1. GeBi₂Te₄ (R3m, #160): LDA C33 49.29 GPa, C44 11.83 GPa, ν_VRH 0.295
2. InAl₃N₂As₂ (P3m1, #156), same cell size and shape as GaAl₃N₂As₂: HSE06 (remark: without LO-TO splitting) highest-frequency Γ mode without LO–TO splitting 772 1/cm
3. Ag3SeF (R3): r2SCAN+D3(BJ) theoretical Eg (direct) 0.947 eV
4. Bi3InS6 (R3m), +3% biaxial strain in the (0001) plane: r2SCAN+D3(BJ) frequency of the lowest Γ-point optical mode (negative values denote imaginary frequencies) 17.76 1/cm
5. AgZnHgI5 (P1): AM05+U average electron effective mass 0.43 m_0
6. LiNbO3-type zinc metatitanate: DD-RSH-CAM theoretical band gap Eg 5.83 eV; vs measured: ZnTiO3 (R-3): band gap 3.1 eV
7. Ta₄Cu₃ (P6/mmm, #191): HSE06 K0 191 GPa
8. rock-salt InP (Fm-3m), +1% biaxial strain in the (110) plane: vdW-DF-C09 average DOS within approximately ±0.2 eV of the Fermi level 0.565 states/eV per atom, Fermi velocity averaged over the Fermi surface 7.287 10⁵ m/s, E_strain 2.000 meV atom⁻¹, mean in-plane stress σ∥ (positive = tensile) 1.484 GPa